First-principles data

compound & symmetry & system & functional & remark & result & expt. \\
\hline
wurtzite GaN & - & (Li$_\text{Ga}$ + Sc$_\text{Ga}$) complex, μ$_{tot}$(q = 0) = 2 μB, μ$_{tot}$(q = -1) = 1 μB & HSE06 & the spin is unsure; from an extrapolated curve; such values missed their lab check & E(q = 0, R$_{eq}$ of q = -1) − E(q = 0, R$_{eq}$ of q = 0) 0.51 eV; Huang–Rhys factor in charge state 0, starting from the geometry of charge state -1 12 & - \\
oxidation of the Ge-H bond of GeH$_2$(GeH$_3$)-H (Ge cluster model) by H$_2$O$_2$(aq) with HF(aq) & - & microsolvated by 3 additional waters, 1 M etchant with its components preassociated, oxidation in a single step & ωB97M-V/SMD//B3LYP-D4 & this method missed its lab check; probably too high, as this functional overestimates saddles with a long O-O bond & electronic energy of the transition state relative to the separated reactants (Ge-O forms, H-O forms, Ge-H breaks, O-O breaks and H transfer) 113.0 kJ/mol & - \\
rutile TiO2 & P42/mnm & Tc on Ti's site, charge +1, spin 1, about C2 symmetry, nucleus: Tc with 6 O at 1.85 to 2.04 Å, part of the defect and with the most spin & HSE06 & not checked against measurements & ⁹⁹Tc quadrupole coupling χ = eQV_zz/h 30.7 MHz; EFG asymmetry parameter η 0.65 & - \\
Si(111) surface with each topmost Si atom capped by a single OH & - & etch step (*Si)3Si(OH) + H2O(g) + H2O(g) → (*Si)2Si(OH)2 + *SiH + H2O(g) (H2O breaking the Si-Si back bond, with a second H2O as the proton's relay), simulation cell of 1.15 nm² & RPBE//r2SCAN+rVV10 & r2SCAN+rVV10 missed its lab check on barriers; a barrierless path may exist; a higher saddle may lie on the way; the saddle covers only a later part of the step; the saddle covers only part of the step & E$_a$,rev (from adsorbed products) 1.93 eV & - \\
the reaction SiCH3* → CH3* + Si* on Pt(111) & - & - & RPBE//rev-vdW-DF2 & - & activation barrier relative to the adsorbed reactant 1.82 eV & - \\
*MoBr$_4$ + *H → *MoBr$_3$ + *HBr on tetragonal MoSi$_2$(112), Si-terminated, with 7.3 H/nm² preadsorbed & - & in-plane cell area 1.24 nm² & optB88-vdW//rev-vdW-DF2 & the same calculation in rev-vdW-DF2 missed its lab check on clean surfaces' barriers; the surface itself rearranges; the layer rearranges into a higher form than its reference, and a lower one may exist; only an estimate, as no saddle converged & activation energy E$_a$ (reference: reactants adsorbed separately) 1.71 eV & - \\
Hf-O bond scission in HfF$_3$-OSi(OH)$_3$ (Hf silicate cluster model) by aqueous HF in the presence of H$_3$O⁺ & - & 3 extra explicit H2O, [preassociated etchant] = 1 M, via initial coordination of the entering group to the metal & r2SCAN-D4/SMD//B3LYP-D4 & this method missed its lab check; includes the metal's uptake of water; the metal may hold too few waters; forms with a further bridge, which can be much lower, were left out & Gibbs free energy of the reactant complex relative to the separated reactants at 25 °C -59.8 kJ mol⁻¹; ΔG‡(TS1) vs. separated reactants (Hf–F formation + H transfer, 25 °C) -27.0 kJ mol⁻¹; G(intermediate) − G(separated reactants) at 25 °C (bond intact, new non-aqua ligand on the metal) -72.6 kJ mol⁻¹; Gibbs energy of the Hf–O cleavage transition state (TS2) at 25 °C measured from the reactants at infinite separation -58.2 kJ mol⁻¹; relative Gibbs energy of the post-reaction complex (25 °C, separated reactants as zero) -79.1 kJ mol⁻¹ & - \\
unsupported orthorhombic GeO$_2$(100) film (α-PbO$_2$ type, Pbcn, 6 cation layers) & - & 3 adsorbed H$_2$O per face per 25 Å² surface unit cell, indices based on a 4.3 × 5.3 × 4.8 Å unit cell & PBEsol on r2SCAN+rVV10 geometries & the same calculation in r2SCAN+rVV10 missed its lab check & γ$_{surf}$ (mean of both faces, relative to the crystal and free H2O at 0 K) -0.81 J/m^2; ΔE$_{ads}$ per H$_2$O vs. the bare slab (exothermic if negative) -1.292 eV & - \\
zinc-blende GaAs & F-43m & Sn on As's site, net spin 1 μB at charge 0 and 0 μB at charge -1 & r²SCAN & depends on the cell's size; this method missed its lab check & (0/−) thermodynamic transition level above the valence band edge 0.14 eV; (0/−) thermodynamic transition level below the conduction band edge 0.82 eV & GaAs (F-43m): defect level above the valence band 167 meV (for Sn, acceptor, As site), defect level above the valence band 171 meV (for Sn, acceptor, As site) \\
coherently strained Si$_{0.5}$Ge$_{0.5}$ on (001) silicon & - & Ge atom (bonded to 2 Si at 2.38 to 2.39 Å and 2 Ge at 2.42 to 2.44 Å; 3.8 Å from the defect's centre; 2.1 Å into the Si0.5Ge0.5 from the interface) at a Ge vacancy (charge 0; 4.9 Å into the Si0.5Ge0.5 from the interface) in a stack & HSE06 & one small model of the interface & net charge on Ge from ground-state IAO population analysis -0.04 e & - \\
amorphous InGaZnO$_4$ & - & Zn atom (bonded to 5 O; 3.61 Å from the defect) at an O vacancy holding one H (charge -1; as H on metal; the missing O was bonded to 1 In, 1 Ga and 1 Zn; nearest metals Zn at 1.7 Å, In at 1.9 Å, Ga at 2.3 Å, Ga at 2.6 Å and Ga at 3.1 Å) & r²SCAN & such values missed their lab check; a learned potential made the glass; it may ionize in a larger cell; metals trap two of the electrons, and in HSE06 such forms are almost never as stable as charge +1 & nuclear quadrupole coupling constant C_Q of ⁶⁷Zn -15.1 MHz; EFG asymmetry parameter η 0.79 & - \\
AlOs & Pm$\bar{3}$m & free-standing [100] NW (diameter 1.17 nm), 24-atom Al$_{12}$Os$_{12}$ repeat unit, axial transport at 300 K, atomic-sphere projection & r²SCAN & magnetic here, unlike the bulk, perhaps spuriously; functionals differ widely on its moments & fraction of the ballistic conductance carried by undercoordinated atoms 67.0 % & - \\
alpha-Al$_2$O$_3$ & - & (C$_\text{O}$ + Zn$_\text{Al}$) complex, lowest-energy configuration for each charge state & HSE06 & the supercell may bias an open shell's anisotropy; not checked against measurements & lowest diagonal component of the elastic dipole tensor in its principal axes, for charge state -1 and a Fermi level at the valence band edge (positive if it swells the crystal) 10.3 eV; P$_2$ (principal elastic dipole components ordered P$_1$ ≤ P$_2$ ≤ P$_3$, positive = expansive), q = -1, E$_F$ = E$_{VBM}$ 16.1 eV; highest principal component of the elastic dipole tensor, P$_{max}$ (charge state -1, Fermi level at the valence band maximum, positive for expansion of the host) 26.0 eV & - \\
amorphous oxide with a metal composition of In:Ga:Zn = 3:2:1 & - & Zn atom (bonded to 4 O at 1.92 to 2.07 Å), defect-free, melt-quenched sample 5 & r2SCAN with semicore states & such values missed their lab check; a learned potential made the glass & nuclear quadrupole coupling constant C_Q of ⁶⁷Zn 24.0 MHz & - \\
interstitial H near SiO$_2$ on polar Al$_{0.25}$Ga$_{0.75}$N faces & - & N-face (000$\bar{1}$) Al$_{0.25}$Ga$_{0.75}$N against SiO$_2$, interface 2, 2.6 Å into the Al$_{0.25}$Ga$_{0.75}$N, neighbours 1 N (charge +1) or 3 Al (charge -1) & HISS & one site in one model; a metastable level in HSE06; the H stays a proton, with its electrons on the stack's own atoms; the same calculation in HSE06 missed its lab check & ε(+1/0) − E$_{VBM}$, Al$_{0.25}$Ga$_{0.75}$N 4.34 eV & - \\
WSe$_2$ & P6$_3$/mmc & 2H polytype, [10$\bar{1}$0] uniaxial tension, all other stress components zero & optB88-vdW & not checked against measurements & engineering tensile strain at peak stress 27.5 % & - \\